We ran LAK on r2SCAN geometries on an In atom (bonded to 6 O at 2.03 to 2.56 Å) in amorphous In-Ga oxide (In:Ga = 3:1) (defect-free, quenched sample 2) (remark: such values missed their lab check, which had only other elements; a learned potential made the glass) and found that its QCC C_Q for In-115 is -205 MHz.
We ran HSE06 on r2SCAN geometries on an In atom (bonded to 5 O; 3.73 Å from the defect) at an O vacancy holding one H (charge -1; as H on metal; the missing O was bonded to 2 In, 1 Ga and 1 Zn; nearest metals Zn at 2.1 Å, Ga at 2.2 Å, In at 2.6 Å, Ga at 3.2 Å and In at 3.2 Å) in low-density a-InGaZnO4 model with ρ = 4.75 g·cm⁻³ (remark: such values missed their lab check, which had only other elements; a learned potential made the glass; it may ionize in a larger cell; metals trap two of the electrons, and in HSE06 such forms are almost never as stable as charge +1; includes a lasting rearrangement of the glass) and found that its QCC C_Q for In-115 is 194 MHz.
When an In atom (bonded to 5 O at 2.07 to 2.27 Å) in amorphous 2:1:2 indium-gallium-zinc oxide (sample 1, generated by quenching, no defect introduced) is calculated with HSE06 on r2SCAN geometries (remark: such values missed their lab check, which had only other elements; a learned potential made the glass), the QCC C_Q for In-115 is 219 MHz.
We ran r2SCAN on an In atom (bonded to 5 O; 3.76 Å from the defect) at interstitial H (charge +1; as a hydroxyl; nearest metals In at 2.6 Å, Zn at 2.6 Å, In at 2.7 Å, In at 2.9 Å and In at 3.0 Å) in amorphous In-Zn oxide (In:Zn = 1:1) (remark: such values missed their lab check, which had only other elements; a learned potential made the glass; includes a lasting rearrangement of the glass) and found that its QCC C_Q for In-115 is 167 MHz and its EFG asymmetry parameter η is 0.50.
We ran LAK on r2SCAN geometries on an In atom (bonded to 5 O and 1 H; to 6 O without the defect; 1.92 Å from the defect) at an O vacancy holding two H (charge +2; as one H on metal and a hydroxyl; the missing O was bonded to 2 In, 1 Ga and 1 Zn; nearest metals Ga at 1.8 Å, In at 2.2 Å, Zn at 2.5 Å, In at 2.5 Å and In at 3.6 Å) in amorphous 2:3:1 indium-gallium-zinc oxide (remark: such values missed their lab check, which had only other elements; a learned potential made the glass; the sign means little, as η is near 1) and found that its QCC C_Q for In-115 is 168 MHz.
We ran r2SCAN with semicore states on an In atom (bonded to 5 O at 2.05 to 2.31 Å) in amorphous 3:1:2 indium-gallium-zinc oxide (sample 1, generated by quenching, no defect introduced) (remark: such values missed their lab check, which had only other elements; a learned potential made the glass) and found that its QCC C_Q for In-115 is -225 MHz.
When an In atom (bonded to 5 O; 3.91 Å from the defect) at interstitial H (charge -1; as a hydroxyl; nearest metals Zn at 2.1 Å, Zn at 2.3 Å, Ga at 2.3 Å, In at 2.7 Å and In at 3.0 Å) in amorphous 2:1:1 indium-gallium-zinc oxide is calculated with LAK on r2SCAN geometries (remark: such values missed their lab check, which had only other elements; a learned potential made the glass; it may ionize in a larger cell; metals trap two of the electrons, and in HSE06 such forms are almost never as stable as charge +1), the QCC C_Q for In-115 is 218 MHz.
When an In atom (bonded to 6 O at 2.11 to 2.36 Å) in amorphous 4:2:3 indium-gallium-zinc oxide (sample 1, generated by quenching, no defect introduced) is calculated with HSE06 on r2SCAN geometries (remark: such values missed their lab check, which had only other elements; a learned potential made the glass), the QCC C_Q for In-115 is -222 MHz.
When an In atom (bonded to 5 O; 3.77 Å from the defect) at an O vacancy holding one H (charge -1; as H on metal; the missing O was bonded to 1 Ga and 3 Zn; nearest metals Ga at 1.7 Å, Zn at 2.0 Å, Zn at 2.7 Å, Zn at 3.1 Å and Zn at 3.2 Å) in amorphous In-Ga-Zn oxide (In:Ga:Zn = 1:3:6) is calculated with r2SCAN (remark: such values missed their lab check, which had only other elements; a learned potential made the glass; it may ionize in a larger cell; metals trap two of the electrons, and in HSE06 such forms are almost never as stable as charge +1), the QCC C_Q for In-115 is -179 MHz and the EFG asymmetry parameter η is 0.50.
We ran LAK on r2SCAN geometries on an In atom (bonded to 5 O; 2.77 Å from the defect) at interstitial H (charge -1; as a hydroxyl; nearest metals Ga at 2.5 Å, In at 2.6 Å, In at 2.8 Å, In at 2.9 Å and In at 3.0 Å) in amorphous InGaO_x (In/Ga = 1/1) (remark: such values missed their lab check, which had only other elements; a learned potential made the glass; metals trap two of the electrons, and in HSE06 such forms are almost never as stable as charge +1; includes a lasting rearrangement of the glass; the sign means little, as η is near 1) and found that its QCC C_Q for In-115 is -272 MHz.
We ran r2SCAN on an In atom (bonded to 6 O; 2.62 Å from the defect) at an O vacancy holding two H (charge +2; as one H on metal and a hydroxyl; the missing O was bonded to 4 In; nearest metals In at 2.1 Å, In at 2.2 Å, In at 2.3 Å, In at 2.6 Å and In at 3.6 Å) in amorphous InGaO_x (In/Ga = 2/1) (remark: such values missed their lab check, which had only other elements; a learned potential made the glass) and found that its QCC C_Q for In-115 is 227 MHz and its EFG asymmetry parameter η is 0.56.
We ran LAK on r2SCAN geometries on an In atom (bonded to 5 O; 3.73 Å from the defect) at an O vacancy (charge 0; the missing O was bonded to 2 Ga and 1 Zn; nearest metals Ga at 1.5 Å, Ga at 1.6 Å, Zn at 2.1 Å, Zn at 3.4 Å and Ga at 3.5 Å) in amorphous 1:2:1 indium-gallium-zinc oxide (remark: such values missed their lab check, which had only other elements; a learned potential made the glass) and found that its QCC C_Q for In-115 is 230 MHz.
When an In atom (bonded to 4 O; to 5 O without the defect; 2.13 Å from the defect) at an O vacancy (charge 0; the missing O was bonded to 2 In and 2 Zn; nearest metals Zn at 1.7 Å, In at 2.0 Å, In at 2.1 Å, Zn at 2.4 Å and In at 3.2 Å) in amorphous 1:1:2 indium-gallium-zinc oxide is calculated with HSE06 on r2SCAN geometries (remark: such values missed their lab check, which had only other elements; a learned potential made the glass), the QCC C_Q for In-115 is -191 MHz.
When an In atom (bonded to 6 O; 3.17 Å from the defect) at interstitial H (charge -1; as a hydroxyl; nearest metals Zn at 2.6 Å, In at 2.6 Å, Zn at 3.0 Å, In at 3.0 Å and In at 3.2 Å) in amorphous In-Ga-Zn oxide (In:Ga:Zn = 5:1:3) is calculated with HSE06 on r2SCAN geometries (remark: such values missed their lab check, which had only other elements; a learned potential made the glass; it may ionize in a larger cell; metals trap two of the electrons, and in HSE06 such forms are almost never as stable as charge +1; includes a lasting rearrangement of the glass), the QCC C_Q for In-115 is 192 MHz.
When an In atom (bonded to 5 O; 3.77 Å from the defect) at an O vacancy holding one H (charge -1; as H on metal; the missing O was bonded to 3 Ga; nearest metals Ga at 1.4 Å, In at 2.1 Å, Zn at 2.4 Å, Ga at 3.3 Å and Ga at 3.4 Å) in amorphous 1:3:2 indium-gallium-zinc oxide is calculated with LAK on r2SCAN geometries (remark: such values missed their lab check, which had only other elements; a learned potential made the glass; metals trap two of the electrons, and in HSE06 such forms are almost never as stable as charge +1), the QCC C_Q for In-115 is -297 MHz.
We ran HSE06 on r2SCAN geometries on an In atom (bonded to 5 O; 3.95 Å from the defect) at an O vacancy holding one H (charge +1; as H on metal; the missing O was bonded to 4 In; nearest metals In at 2.0 Å, In at 2.5 Å, In at 2.6 Å, In at 3.0 Å and In at 3.7 Å) in non-crystalline In2O3 (remark: such values missed their lab check, which had only other elements; a learned potential made the glass) and found that its QCC C_Q for In-115 is -304 MHz.
When an In atom (neighbours O at 2.11, 2.13, 2.15 and 2.19 Å; H at 1.83 Å; nearest metal Ga at 3.09 Å; 1.83 Å from the defect) at an O vacancy holding one H (charge +1; as H on metal; the missing O was bonded to 1 In and 3 Ga; nearest metals Ga at 2.1 Å, Ga at 2.1 Å, In at 2.2 Å, Ga at 2.4 Å and Ga at 3.2 Å) in amorphous InGaO_x (In/Ga = 1/2) is calculated with HSE06 on r2SCAN geometries (remark: such values missed their lab check, which had only other elements; a learned potential made the glass), the QCC C_Q for In-115 is 287 MHz and the EFG asymmetry parameter η is 0.33.
When an In atom (bonded to 5 O; 2.48 Å from the defect) at an O vacancy holding two H (charge 0; as two H on metals; the missing O was bonded to 4 Zn; nearest metals Zn at 1.9 Å, Zn at 2.0 Å, Zn at 2.1 Å, Zn at 2.1 Å and Zn at 3.7 Å) in amorphous In-Ga-Zn oxide (In:Ga:Zn = 1:1:4) is calculated with HSE06 on r2SCAN geometries (remark: such values missed their lab check, which had only other elements; a learned potential made the glass; includes a lasting rearrangement of the glass), the QCC C_Q for In-115 is 199 MHz.
We ran LAK on r2SCAN geometries on an In atom (bonded to 6 O; 3.93 Å from the defect) at an O vacancy (charge +2; the missing O was bonded to 4 In; nearest metals In at 2.3 Å, In at 2.3 Å, In at 2.5 Å, In at 2.6 Å and Ga at 3.7 Å) in amorphous 4:1:1 indium-gallium-zinc oxide (remark: such values missed their lab check, which had only other elements; a learned potential made the glass) and found that its QCC C_Q for In-115 is 290 MHz.
When an In atom (bonded to 5 O; 3.70 Å from the defect) at an O vacancy holding one H (charge -1; as H on metal; the missing O was bonded to 1 In and 3 Zn; nearest metals Zn at 1.5 Å, Zn at 2.0 Å, Zn at 2.1 Å, In at 2.1 Å and In at 3.5 Å) in amorphous InZnO_x (In/Zn = 1/3) is calculated with r2SCAN (remark: such values missed their lab check, which had only other elements; a learned potential made the glass; it may ionize in a larger cell; metals trap two of the electrons, and in HSE06 such forms are almost never as stable as charge +1), the QCC C_Q for In-115 is -162 MHz and the EFG asymmetry parameter η is 0.88.
We ran r2SCAN on an In atom (bonded to 6 O; 2.56 Å from the defect) at interstitial H (charge +1; as a hydroxyl; nearest metals Zn at 2.2 Å, In at 2.6 Å, In at 2.7 Å, In at 2.8 Å and In at 2.9 Å) in amorphous 10:1:1 indium-gallium-zinc oxide (remark: such values missed their lab check, which had only other elements; a learned potential made the glass) and found that its QCC C_Q for In-115 is 198 MHz and its EFG asymmetry parameter η is 0.83.
When an In atom (bonded to 5 O at 2.03 to 2.34 Å) in amorphous 2:2:1 indium-gallium-zinc oxide (sample 2, generated by quenching, no defect introduced) is calculated with r2SCAN (remark: such values missed their lab check, which had only other elements; a learned potential made the glass), the QCC C_Q for In-115 is -192 MHz and the EFG asymmetry parameter η is 0.76.
When an In atom (bonded to 5 O; 2.60 Å from the defect) at interstitial H (charge -1; as a hydroxyl; nearest metals Zn at 2.4 Å, Zn at 2.5 Å, In at 2.6 Å, Zn at 2.7 Å and In at 2.9 Å) in amorphous InZnO_x (In/Zn = 1/5) is calculated with LAK on r2SCAN geometries (remark: such values missed their lab check, which had only other elements; a learned potential made the glass; it may ionize in a larger cell; metals trap two of the electrons, and in HSE06 such forms are almost never as stable as charge +1), the QCC C_Q for In-115 is 183 MHz.
We ran LAK on r2SCAN geometries on an In atom (bonded to 5 O; 3.82 Å from the defect) at an O vacancy holding one H (charge -1; as H on metal; the missing O was bonded to 2 In and 2 Zn; nearest metals In at 1.6 Å, In at 1.9 Å, In at 2.5 Å, Zn at 2.5 Å and Zn at 2.8 Å) in amorphous 5:1:6 indium-gallium-zinc oxide (remark: such values missed their lab check, which had only other elements; a learned potential made the glass; it may ionize in a larger cell; metals trap two of the electrons, and in HSE06 such forms are almost never as stable as charge +1; includes a lasting rearrangement of the glass) and found that its QCC C_Q for In-115 is 230 MHz.